Within DFT (r2SCAN), Au8Al2Bi (C2/m) is found to have an enthalpy of formation of -0.14 eV per atom. rhombohedral Y7RuBr12 (R-3) was studied in r2SCAN+rVV10, where its enthalpy of formation equals -1.80 eV per atom. orthorhombic antimony oxysulfide (Sb2OS2) (Cmc2_1) was studied in r2SCAN+rVV10, where its enthalpy of formation equals -0.60 eV per atom. Within DFT (r2SCAN), Sr2Ag2In (P4/mbm) is found to have an enthalpy of formation of -0.34 eV per atom.